First-principles data

crystal & symmetry & method & result \\
\hline
α-antimony tribromide & - & r²SCAN+D3 & hole effective mass in the heaviest direction 5.378 m0; splitting between the top two valence bands at the VBM 0.05 eV; ratio of the larger to the smaller of the average electron and hole effective masses 3.09; max(⟨m_e*⟩, ⟨m_h*⟩) 2.48 m0 \\
monoclinic sodium vanadium sulfide (NaV2S4) & C2/m & DFT-PBEsol & atomic volume 17.9 Å³/atom \\
tetragonal thorium beryllium gallium silicide (ThBeGa2Si) & I4mm & DFT-r2SCAN & magnetic moment per atom 0.00 μ_B/atom \\
cubic Li-Ag-Cd compound Li2AgCd & Fm-3m & DFT-r2SCAN & magnetic moment per atom 0.00 μ_B/atom \\